Simulation summary

Crystal & Space group & System & Functional & Result & lab value \\
\hline
MnCl2 & P-3m1 & - & r2SCAN+rVV10 & mass density 3.10 g/cm3; energy relative to competing phases -411 meV per atom; E$_{coh}$ per atom 3.70 eV atom⁻¹ & MnCl2 (R-3m): density 2.93 g/cm³, cohesive energy 3.5 eV per atom (heats of formation) \\
Nd1 Te3 Y1 & Cmcm, orthorhombic & - & r²SCAN & mass density 6.11 g/cm3; energy relative to competing phases 20 meV per atom & - \\
P1 S1 U1 & P4/nmm, tetragonal & - & r²SCAN & mass density 8.33 g/cm3; energy relative to competing phases -77 meV per atom; E$_{coh}$ per atom 5.41 eV atom⁻¹; total density of states (TDOS) at E$_F$ 0.46 per eV per atom & - \\
Nb1 Pt6 Ti1 & P$\bar{6}$m2, hexagonal & spin polarization neglected & r²SCAN & mass density 17.70 g/cm3; E$_{coh}$ per atom 6.45 eV atom⁻¹; total density of states (TDOS) at E$_F$ 0.777 per eV per atom & - \\
La1 Pd1 & Cmcm, orthorhombic & - & GGA-PBE & mass density 7.85 g/cm3; energy relative to competing phases -64 meV per atom; E$_{coh}$ per atom 4.79 eV atom⁻¹; total density of states (TDOS) at E$_F$ 0.74 per eV per atom & - \\
C1 Cu1 La1 & P4$_2$/mmc, tetragonal & - & r²SCAN & mass density 6.56 g/cm3; energy relative to competing phases 137 meV per atom; E$_{coh}$ per atom 5.27 eV atom⁻¹; total density of states (TDOS) at E$_F$ 0.34 per eV per atom & - \\
Al3 Au1 Ir5 Zr1 & P4/mmm, tetragonal & - & r²SCAN & mass density 15.13 g/cm3; energy relative to competing phases 42 meV per atom; E$_{coh}$ per atom 6.42 eV atom⁻¹; total density of states (TDOS) at E$_F$ 0.24 per eV per atom & - \\
Cu2 Th1 & P6/mmm, hexagonal & - & GGA-PBE & mass density 10.19 g/cm3; energy relative to competing phases -57 meV per atom; E$_{coh}$ per atom 4.66 eV atom⁻¹; total density of states (TDOS) at E$_F$ 0.71 per eV per atom & - \\
N2 Th2 Zn1 & I4/mmm, tetragonal & - & r²SCAN & mass density 8.71 g/cm3; energy relative to competing phases 76 meV per atom; E$_{coh}$ per atom 5.93 eV atom⁻¹; total density of states (TDOS) at E$_F$ 0.26 per eV per atom & - \\
Sm2Al6H & Amm2 & - & r²SCAN & mass density 4.69 g/cm3; total density of states (TDOS) at E$_F$ 0.141 per eV per atom & - \\
TiP-type HfAs & - & - & r²SCAN & mass density 10.65 g/cm3; energy relative to competing phases -192 meV per atom; E$_{coh}$ per atom 5.77 eV atom⁻¹; total density of states (TDOS) at E$_F$ 0.29 per eV per atom & - \\
Cr1 O5 V1 & Cm, monoclinic & - & r²SCAN & mass density 3.35 g/cm3; E$_{coh}$ per atom 5.36 eV atom⁻¹ & - \\
B5 Os4 & P6$_3$/mmc, hexagonal & - & r²SCAN & mass density 15.22 g/cm3; energy relative to competing phases -6 meV per atom; E$_{coh}$ per atom 7.32 eV atom⁻¹; total density of states (TDOS) at E$_F$ 0.18 per eV per atom & - \\
Ga1 P3 Sr3 & Cmce, orthorhombic & - & r²SCAN & mass density 3.77 g/cm3; energy relative to competing phases -50 meV per atom; E$_{coh}$ per atom 3.81 eV atom⁻¹ & - \\
O3 Sr1 Ti1 & R$\bar{3}$c, rhombohedral & - & r2SCAN+rVV10 & mass density 5.15 g/cm3; energy relative to competing phases -53 meV per atom; E$_{coh}$ per atom 6.61 eV atom⁻¹ & O3 Sr1 Ti1 (isometric, Pm-3m): density 5.13 g/cm³ (single crystal) \\
CuZn4 & P-3m1 & - & r²SCAN & mass density 8.05 g/cm3; energy relative to competing phases 50 meV per atom; E$_{coh}$ per atom 1.98 eV atom⁻¹; total density of states (TDOS) at E$_F$ 0.19 per eV per atom & - \\
Br6 Cs2 Li1 Sc1 & R$\bar{3}$m, rhombohedral & - & r2SCAN+rVV10 & mass density 4.22 g/cm3; energy relative to competing phases -18 meV per atom; E$_{coh}$ per atom 3.66 eV atom⁻¹ & - \\
olivine LiCdPO$_4$ & - & - & r²SCAN & mass density 4.40 g/cm3; energy relative to competing phases -1 meV per atom; E$_{coh}$ per atom 4.74 eV atom⁻¹ & - \\
Cu1 Se1 & P$\bar{6}$m2, hexagonal & - & r²SCAN & mass density 5.95 g/cm3; energy relative to competing phases 8 meV per atom; E$_{coh}$ per atom 3.39 eV atom⁻¹; total density of states (TDOS) at E$_F$ 0.29 per eV per atom & Cu1 Se1 (P63/mmc): density 6 g/cm³, cohesive energy 603 kJ/mol (heats of formation) \\
LuTaO4 & I41/a & - & r²SCAN & mass density 9.80 g/cm3; energy relative to competing phases 14 meV per atom; E$_{coh}$ per atom 7.45 eV atom⁻¹ & LuTaO4 (phase not stated): density 9.75 g/cm³ \\
antiperovskite Fe$_3$SnC & - & - & r²SCAN & mass density 8.17 g/cm3; energy relative to competing phases 171 meV per atom; E$_{coh}$ per atom 4.80 eV atom⁻¹; total density of states (TDOS) at E$_F$ 0.42 per eV per atom & - \\
Hf1 La2 Se5 & Pnma, orthorhombic & - & r²SCAN & mass density 7.06 g/cm3; energy relative to competing phases -4 meV per atom; E$_{coh}$ per atom 5.41 eV atom⁻¹ & - \\
Ac2 Cu1 Si2 & Cmcm, orthorhombic & - & r²SCAN & mass density 7.49 g/cm3; E$_{coh}$ per atom 4.67 eV atom⁻¹; total density of states (TDOS) at E$_F$ 0.538 per eV per atom & - \\
NaCa3N & P63/mmc & - & r2SCAN+rVV10 & mass density 1.75 g/cm3; energy relative to competing phases 46 meV per atom; E$_{coh}$ per atom 3.03 eV atom⁻¹; total density of states (TDOS) at E$_F$ 0.47 per eV per atom & - \\